We ran r2SCAN meta-GGA on tetragonal VZnZr [P4/nmm, #129] and found that its ΔHf is -0.06 eV per atom.